First-principles data

Compound  Symmetry  Functional  Result
GaVO<sub>4</sub>  Pnc2  r2SCAN  field gradient Vzz (Ga) -1.25 ×10²¹ V/m²; field gradient's asymmetry (Ga) 0.47; quadrupole coupling size (Ga) 5.17 MHz; highest NQR line (Ga) 2.68 MHz; field gradient Vzz (V) -6.42 ×10²¹ V/m²; field gradient's asymmetry (V) 0.99
ThRuGa2  P21/m  r2SCAN  field gradient Vzz (Th) 18.2 ×10²¹ V/m²; field gradient's asymmetry (Th) 0.24; quadrupole coupling size (Th) 1370 MHz; highest NQR line (Th) 406 MHz; field gradient Vzz (Ru) 17.6 ×10²¹ V/m²; field gradient's asymmetry (Ru) 0.10
Sr<sub>4</sub>N<sub>2</sub>Br  R-3m  r2SCAN+rVV10  field gradient Vzz (N) 0.97 ×10²¹ V/m²; field gradient's asymmetry (N) 0.00; quadrupole coupling size (N) 0.479 MHz; highest NQR line (N) 0.359 MHz; field gradient Vzz (Br) 7.33 ×10²¹ V/m²; field gradient's asymmetry (Br) 0.00
Rb<sub>2</sub>Ac<sub>2</sub>ZrS<sub>6</sub>  C2/m  r2SCAN+rVV10  field gradient Vzz (Rb) -4.33 ×10²¹ V/m²; field gradient's asymmetry (Rb) 0.19; quadrupole coupling size (Rb) 14.0 MHz; highest NQR line (Rb) 7.03 MHz; field gradient Vzz (Ac) 18.7 ×10²¹ V/m²; field gradient's asymmetry (Ac) 0.18
Sr<sub>3</sub>Pd<sub>2</sub>Zn<sub>3</sub>  Cmcm  r2SCAN  field gradient Vzz (Pd) -3.55 ×10²¹ V/m²; field gradient's asymmetry (Pd) 0.84; quadrupole coupling size (Pd) 56.7 MHz; highest NQR line (Pd) 15.4 MHz
Pa<sub>2</sub>SeBr<sub>8</sub>  C2/m  r2SCAN+rVV10  field gradient Vzz (Pa) -18.1 ×10²¹ V/m²; field gradient's asymmetry (Pa) 0.84; field gradient Vzz (Se) 3.25 ×10²¹ V/m²; field gradient's asymmetry (Se) 0.75
Y<sub>2</sub>W<sub>4</sub>Ni<sub>3</sub>C<sub>3</sub>  C2/c  r2SCAN  field gradient Vzz (Y) 9.71 ×10²¹ V/m²; field gradient's asymmetry (Y) 0.29
Cs8AmO6  R-3  r2SCAN+rVV10  field gradient Vzz (O) 2.55 ×10²¹ V/m²; field gradient's asymmetry (O) 0.17; quadrupole coupling size (O) 1.58 MHz; highest NQR line (O) 0.471 MHz
SrMgGa<sub>2</sub>Al<sub>2</sub>  P-3m1  r2SCAN  field gradient Vzz (Sr) -1.15 ×10²¹ V/m²; field gradient's asymmetry (Sr) 0.00; quadrupole coupling size (Sr) 8.45 MHz; highest NQR line (Sr) 1.41 MHz; field gradient Vzz (Mg) 0.03 ×10²¹ V/m²; field gradient Vzz (Ga) 4.29 ×10²¹ V/m²
tetragonal Y2Rh5CuB2  P4/mbm  r2SCAN  field gradient Vzz (Y) 9.30 ×10²¹ V/m²; field gradient's asymmetry (Y) 0.62; field gradient Vzz (Cu) 0.28 ×10²¹ V/m²; field gradient's asymmetry (Cu) 0.00; quadrupole coupling size (Cu) 1.49 MHz; highest NQR line (Cu) 0.744 MHz
Ba(H<sub>2</sub>S)(SH)<sub>2</sub>  Pmc2<sub>1</sub>  r2SCAN+rVV10  field gradient Vzz (Ba) 6.06 ×10²¹ V/m²; field gradient's asymmetry (Ba) 0.76; quadrupole coupling size (Ba) 34.6 MHz; highest NQR line (Ba) 18.9 MHz
CaB<sub>2</sub>C<sub>2</sub>  P4/mbm  r2SCAN  field gradient Vzz (Ca) -0.64 ×10²¹ V/m²; field gradient's asymmetry (Ca) 0.00; quadrupole coupling size (Ca) 0.634 MHz; highest NQR line (Ca) 0.136 MHz; field gradient Vzz (B) 2.54 ×10²¹ V/m²; field gradient's asymmetry (B) 0.16
La<sub>5</sub>Sn<sub>3</sub>I  P6<sub>3</sub>/mcm  r2SCAN  field gradient Vzz (Sn) 8.22 ×10²¹ V/m²; field gradient's asymmetry (Sn) 0.11; field gradient Vzz (I) -6.63 ×10²¹ V/m²; field gradient's asymmetry (I) 0.00; quadrupole coupling size (I) 110 MHz; highest NQR line (I) 33.1 MHz
BaBiF<sub>7</sub>  Pa-3  r2SCAN  field gradient Vzz (Bi) -7.02 ×10²¹ V/m²; field gradient's asymmetry (Bi) 0.00; quadrupole coupling size (Bi) 71.6 MHz; highest NQR line (Bi) 11.9 MHz
SrYIn2  P4/mmm  r2SCAN  field gradient Vzz (Sr) -2.24 ×10²¹ V/m²; field gradient's asymmetry (Sr) 0.00; quadrupole coupling size (Sr) 16.5 MHz; highest NQR line (Sr) 2.75 MHz; field gradient Vzz (Y) 4.53 ×10²¹ V/m²; field gradient's asymmetry (Y) 0.00
RhZn<sub>7</sub>  Fm-3m  r2SCAN  field gradient Vzz (Rh) 0.00 ×10²¹ V/m²
BaN<sub>2</sub>  C2/c  r2SCAN  field gradient Vzz (Ba) 7.19 ×10²¹ V/m²; field gradient's asymmetry (Ba) 0.34; quadrupole coupling size (Ba) 41.0 MHz; highest NQR line (Ba) 20.9 MHz; field gradient Vzz (N) -1.75 ×10²¹ V/m²; field gradient's asymmetry (N) 0.99
WPd9Zn2  P4/mmm  r2SCAN  field gradient Vzz (W) 1.93 ×10²¹ V/m²; field gradient's asymmetry (W) 0.00; field gradient Vzz (Zn) 0.43 ×10²¹ V/m²; field gradient's asymmetry (Zn) 0.00; quadrupole coupling size (Zn) 1.27 MHz; highest NQR line (Zn) 0.381 MHz
Y<sub>2</sub>InGa  P4/mmm  r2SCAN  field gradient Vzz (Y) 0.13 ×10²¹ V/m²; field gradient's asymmetry (Y) 0.00; field gradient Vzz (In) -8.16 ×10²¹ V/m²; field gradient's asymmetry (In) 0.00; quadrupole coupling size (In) 152 MHz; highest NQR line (In) 25.4 MHz
TlTiVF<sub>6</sub>  C2/c  r2SCAN+U  field gradient Vzz (Tl) -6.05 ×10²¹ V/m²; field gradient's asymmetry (Tl) 0.32; field gradient Vzz (Ti) 8.14 ×10²¹ V/m²; field gradient's asymmetry (Ti) 0.32; quadrupole coupling size (Ti) 48.6 MHz; highest NQR line (Ti) 10.3 MHz
Fe<sub>2</sub>TcI<sub>8</sub>  C2/m  r2SCAN+U+rVV10  field gradient Vzz (Fe) 16.1 ×10²¹ V/m²; field gradient's asymmetry (Fe) 0.65; field gradient Vzz (Tc) 0.82 ×10²¹ V/m²; field gradient's asymmetry (Tc) 0.08; quadrupole coupling size (Tc) 2.56 MHz; highest NQR line (Tc) 0.427 MHz
HfTiRh2  Cmcm  r2SCAN  field gradient Vzz (Hf) 5.12 ×10²¹ V/m²; field gradient's asymmetry (Hf) 0.11; quadrupole coupling size (Hf) 418 MHz; highest NQR line (Hf) 89.4 MHz; field gradient Vzz (Ti) -0.82 ×10²¹ V/m²; field gradient's asymmetry (Ti) 0.22
Zr<sub>2</sub>Ni<sub>2</sub>Cu<sub>2</sub>InAl  P-4m2  r2SCAN  field gradient Vzz (Ni) 0.91 ×10²¹ V/m²; field gradient's asymmetry (Ni) 0.73; quadrupole coupling size (Ni) 3.58 MHz; highest NQR line (Ni) 1.94 MHz; field gradient Vzz (Cu) 1.13 ×10²¹ V/m²; field gradient's asymmetry (Cu) 0.56
RaAl<sub>2</sub>Sb<sub>2</sub>O<sub>7</sub>  R32  r2SCAN  field gradient Vzz (Sb) -34.5 ×10²¹ V/m²; field gradient's asymmetry (Sb) 0.00; quadrupole coupling size (Sb) 452 MHz; highest NQR line (Sb) 136 MHz